Compound, System, Functional, Remark, "Transition-state energy relative to the initial state, excluding zero-point energy [eV]"
subsurface O migration toward the (100) surface of Ir, "1.7 × 10¹⁴ O atoms/cm², migration from the most favorable site 2.15–4.3 Å deep to the most favorable one no deeper than 2.15 Å", rev-vdW-DF2, "not checked against measurements; the real surface reconstructs, unlike this one; the saddle leads to a state with a displaced host atom; not the effective barrier, as the route passes a lower minimum that would trap the atom", 1.04
inward diffusion of N at the Ru(10-11) surface, "the most weakly bound atom of an adsorbed layer of 4.5 N atoms/nm² (3 per cell), with the others left on the surface, from its most stable site up to 2.15 Å deep to that 2.15 to 4.3 Å deep", BEEF-vdW on rescaled rev-vdW-DF2 geometries, "not checked against measurements; not the effective barrier, as the route passes a lower minimum that would trap the atom", 1.83
migration of atomic nitrogen into the Al-terminated (001) face of θ-phase CuAl2, "adsorbed nitrogen at 9.6 atoms per nm² (7 per cell), only the most loosely bound atom leaving the adlayer, from its most favorable surface site to its most favorable site at most 2.15 Å below the surface", BEEF-vdW on rescaled rev-vdW-DF2 geometries, "not checked against measurements; the layer reconstructs the surface, and other reconstructions may be lower; metastable, as a structure with another adatom moved lies lower; a whole plane shifted sideways, so it may depend on the slab's size; a lower route may have been missed; a lower minimum on the outer side makes the barrier from there higher; not the effective barrier, as the route passes a lower minimum that would trap the atom", 0.43
inward migration of P at Al-terminated γ-TiAl(110), "indices of the four-atom cell, 1.5 P atoms/nm², from its most stable site up to 2.15 Å deep to that 2.15 to 5 Å deep", rev-vdW-DF2, "not checked against measurements; a whole plane shifted sideways, so it may depend on the slab's size; not the effective barrier, as the route passes a lower minimum that would trap the atom", 2.18
N in-diffusion at Ni/Si-terminated NiSi(010), "cell axes with b < a < c, 1.7 N/nm², from the most stable site within the top 2.15 Å to the most stable site 2.15–4.3 Å below the surface", BEEF-vdW on rescaled rev-vdW-DF2 geometries, "not checked against measurements; a host atom moved far off its site; metastable, as a structure with a displaced host atom lies lower; the saddle leads to a state with a displaced host atom; not the effective barrier, as the route passes a lower minimum that would trap the atom", 0.95